Relaxed structures from a DFT study of these cases:
- Pd in place of one Sc atom in the top plane of the Sc-terminated ScSi(010) surface; axes c < a < b
- Pd in place of one Sc atom 2.6 Å below the Sc-terminated ScSi(010) surface; axes c < a < b
- Pd in place of one Sc atom 4.8 Å below the Sc-terminated ScSi(010) surface; axes c < a < b

They can include metastable forms, forms that only their symmetry keeps from distorting, and reference structures, such as a clean host or a free molecule. Many lattices were held, and may come from another functional. Learned potentials proposed many of the starting structures, and made any amorphous part.

A slab (1 Pd, 23 Sc and 24 Si atoms), relaxed in rev-vdW-DF2 with the first 16 atoms held:
48
Lattice="7.9506 0 0 -3.9753 7.3165 0 0 0 26.1" pbc="T T F"
Sc 1.988 2.744 5.5
Sc 5.963 2.744 5.5
Sc -1.988 6.402 5.5
Sc 1.988 6.402 5.5
Si 0 0.915 6.062
Si 3.975 0.915 6.062
Si 0 4.573 6.062
Si 3.975 4.573 6.062
Si 0 2.744 7.682
Si 3.975 2.744 7.682
Si 0 6.402 7.682
Si 3.975 6.402 7.682
Sc 1.988 0.915 8.244
Sc 5.963 0.915 8.244
Sc -1.988 4.573 8.244
Sc 1.988 4.573 8.244
Sc -0.003 2.744 10.43
Sc 3.973 2.744 10.431
Sc -0.002 6.4 10.431
Sc 3.973 6.4 10.43
Si 1.985 0.914 10.991
Si 5.961 0.914 11.008
Si -1.99 4.566 10.996
Si 1.985 4.578 10.996
Si 1.984 2.747 12.591
Si 5.96 2.744 12.623
Si -1.991 6.397 12.592
Si 1.985 6.4 12.623
Sc 0.003 0.914 13.184
Sc 3.967 0.914 13.183
Sc -0.003 4.572 13.189
Sc 3.972 4.572 13.189
Sc 1.983 2.786 15.325
Sc -1.992 6.358 15.327
Sc 5.959 2.731 15.392
Sc 1.983 6.412 15.392
Si 0 0.913 15.909
Si 3.966 0.913 15.908
Si -0.005 4.572 15.959
Si 3.971 4.572 15.959
Pd 1.985 0.917 17.576
Si 0.038 2.731 17.61
Si 3.928 2.731 17.611
Si -0.048 6.414 17.611
Si 4.013 6.413 17.611
Sc 5.958 0.914 18.004
Sc -1.992 4.538 18.051
Sc 1.982 4.606 18.051

A slab (1 Pd, 23 Sc and 24 Si atoms), relaxed in rev-vdW-DF2 with the first 16 atoms held:
48
Lattice="7.9506 0 0 -3.9753 7.3165 0 0 0 26.1" pbc="T T F"
Sc 1.988 2.744 5.5
Sc 5.963 2.744 5.5
Sc -1.988 6.402 5.5
Sc 1.988 6.402 5.5
Si 0 0.915 6.062
Si 3.975 0.915 6.062
Si 0 4.573 6.062
Si 3.975 4.573 6.062
Si 0 2.744 7.682
Si 3.975 2.744 7.682
Si 0 6.402 7.682
Si 3.975 6.402 7.682
Sc 1.988 0.915 8.244
Sc 5.963 0.915 8.244
Sc -1.988 4.573 8.244
Sc 1.988 4.573 8.244
Sc -0.005 2.746 10.436
Sc 3.976 2.746 10.435
Sc -0.004 6.407 10.428
Sc 3.975 6.407 10.428
Si 1.985 0.913 10.996
Si 5.961 0.923 10.992
Si -1.99 4.572 10.992
Si 1.985 4.582 10.999
Si 1.985 2.747 12.579
Si 5.96 2.742 12.608
Si -1.99 6.405 12.605
Si 1.985 6.415 12.602
Sc 0.016 0.924 13.185
Sc 3.953 0.924 13.185
Sc 0.002 4.574 13.17
Sc 3.968 4.575 13.17
Pd 1.987 3.078 15.022
Sc 5.958 2.664 15.349
Sc 1.983 6.381 15.348
Sc -1.992 6.274 15.354
Si 0.048 0.873 15.935
Si 3.919 0.872 15.935
Si 0.028 4.449 15.91
Si 3.94 4.452 15.91
Si -0.018 2.649 17.639
Si 3.983 2.649 17.638
Si 0.01 6.299 17.576
Si 3.956 6.299 17.575
Sc 1.983 0.857 17.876
Sc 1.983 4.436 17.917
Sc 5.958 0.828 18.008
Sc -1.993 4.467 17.995

A slab (1 Pd, 23 Sc and 24 Si atoms), relaxed in rev-vdW-DF2 with the first 16 atoms held:
48
Lattice="7.9506 0 0 -3.9753 7.3165 0 0 0 26.1" pbc="T T F"
Sc 1.988 2.744 5.5
Sc 5.963 2.744 5.5
Sc -1.988 6.402 5.5
Sc 1.988 6.402 5.5
Si 0 0.915 6.062
Si 3.975 0.915 6.062
Si 0 4.573 6.062
Si 3.975 4.573 6.062
Si 0 2.744 7.682
Si 3.975 2.744 7.682
Si 0 6.402 7.682
Si 3.975 6.402 7.682
Sc 1.988 0.915 8.244
Sc 5.963 0.915 8.244
Sc -1.988 4.573 8.244
Sc 1.988 4.573 8.244
Sc -0.008 2.743 10.436
Sc 3.974 2.743 10.433
Sc -0.003 6.399 10.428
Sc 3.972 6.404 10.428
Si 1.985 0.91 11
Si 5.959 0.917 10.991
Si -1.992 4.569 10.991
Si 1.985 4.575 11
Si 1.989 2.743 12.588
Si 5.956 2.743 12.603
Si -1.99 6.398 12.605
Si 1.985 6.404 12.605
Sc 0.003 0.927 13.185
Sc 3.962 0.908 13.166
Sc 0.003 4.559 13.186
Sc 3.962 4.578 13.167
Pd 2.342 2.741 15.02
Sc 5.888 2.745 15.348
Sc -2.036 6.36 15.353
Sc 1.94 6.447 15.353
Si 3.9 0.928 15.916
Si 0.005 0.98 15.928
Si 0.005 4.511 15.928
Si 3.899 4.562 15.917
Si -0.074 2.745 17.631
Si 3.924 2.745 17.619
Si -0.073 6.391 17.589
Si 3.903 6.418 17.59
Sc 1.932 0.955 17.894
Sc 1.932 4.536 17.893
Sc 5.886 0.928 18.003
Sc -2.065 4.563 18.003

A slab (1 Pd, 23 Sc and 24 Si atoms), relaxed in rev-vdW-DF2 with the first 16 atoms held:
48
Lattice="7.9506 0 0 -3.9753 7.3165 0 0 0 26.1" pbc="T T F"
Sc 1.988 2.744 5.5
Sc 5.963 2.744 5.5
Sc -1.988 6.402 5.5
Sc 1.988 6.402 5.5
Si 0 0.915 6.062
Si 3.975 0.915 6.062
Si 0 4.573 6.062
Si 3.975 4.573 6.062
Si 0 2.744 7.682
Si 3.975 2.744 7.682
Si 0 6.402 7.682
Si 3.975 6.402 7.682
Sc 1.988 0.915 8.244
Sc 5.963 0.915 8.244
Sc -1.988 4.573 8.244
Sc 1.988 4.573 8.244
Sc -0.002 2.764 10.443
Sc 3.973 2.76 10.428
Sc 3.973 6.38 10.427
Sc -0.002 6.38 10.454
Si 1.98 0.915 11.001
Si 5.966 0.915 11
Si -1.993 4.571 10.954
Si 1.989 4.571 10.954
Si 1.931 2.773 12.59
Si 6.013 2.772 12.59
Si -1.927 6.362 12.584
Si 1.923 6.362 12.584
Sc -0.002 0.852 13.165
Sc 3.973 0.965 13.166
Sc 3.973 4.568 13.161
Pd -0.007 4.422 13.373
Sc 1.972 2.715 15.33
Sc 5.971 2.715 15.331
Sc -1.973 6.372 15.326
Sc 1.966 6.372 15.325
Si -0.004 0.879 15.893
Si 3.971 0.888 15.893
Si -0.004 4.544 15.87
Si 3.971 4.546 15.891
Si -0.004 2.717 17.547
Si 3.972 2.716 17.571
Si -0.003 6.37 17.552
Si 3.972 6.372 17.569
Sc -1.98 4.544 17.93
Sc 1.973 4.544 17.93
Sc 1.987 0.884 17.96
Sc 5.956 0.884 17.96
